First-principles data

We ran PET-OMAD-S (machine-learned potential) on MgAg2SiS4 (P-42m) and found that its elastic constant C44 is 25.87 GPa, its Poisson's ratio (Hill average) is 0.362, its longitudinal speed of sound in a polycrystal is 4.806 km/s, its transverse speed of sound in a polycrystal is 2.232 km/s and its elastic Debye temperature is 270.8 K.

When ThTeF2 (Pmmn) (-1.6% uniaxial strain along [001]) is calculated with HSE06, the computed band gap is 2.15 eV.

When CoPdCu2N (P4/mmm) (-4.5% biaxial strain in the (001) plane) is calculated with r2SCAN (remark: doubtful), the density of states within about 0.2 eV of the Fermi level is 0.409 states/eV per atom, the spin polarisation near the Fermi level is -68.65 % and the mean in-plane stress, positive in tension is -15.24 GPa.

When CdZn4Se4Te (Cm) (on the lattice of MgZn4Se4Te) is calculated with PBEsol (remark: doubtful), the static dielectric constant is 10.8.